First-principles data

Crystal  Space group  Method  Remark  Result
rhombohedral Ta2ZrC2  R-3m  r²SCAN  -  density 11.73 g/cm³; energy above competing phases -9 meV/atom; cohesive energy 8.20 eV/atom; states at Fermi level 0.19 per eV per atom
monoclinic WGa3N5  P2_1  r²SCAN  -  theoretical least direct gap 2.42 eV
orthorhombic InTbSiO5  Pbca  r²SCAN  4f moments left out  net magnetic moment 0.0 μB per atom
cubic Zn3Co3C  Fd-3m  PBEsol  -  density 8.76 g/cm³; energy above competing phases 125 meV/atom; states at Fermi level 0.42 per eV per atom
Ba2CuZrN3  C2/m  r²SCAN  -  density 5.27 g/cm³; energy above competing phases 290 meV/atom; cohesive energy 4.80 eV/atom
hexagonal Nb3N2  P6_3/mcm  r²SCAN  -  density 8.17 g/cm³; energy above competing phases 221 meV/atom; cohesive energy 6.72 eV/atom; states at Fermi level 0.73 per eV per atom
orthorhombic WZn3O5  Cmc2_1  r²SCAN  -  volume 12 Å³ per atom
Ni3Ga2Sb4  P21/m  r²SCAN+rVV10  -  volume 19 Å³ per atom
Rb2SnO3  Cmcm  HSE06  -  net magnetic moment 0.0 μB per atom
cubic GaFeMnTi  F-43m  optB88-vdW  -  volume 13 Å³ per atom
tetragonal Ti2Cr2La3Sr2N10  I4/mmm  r²SCAN  -  formation energy -1.4 eV per atom
orthorhombic GaMnSi  Cmmm  r²SCAN  -  volume 14 Å³ per atom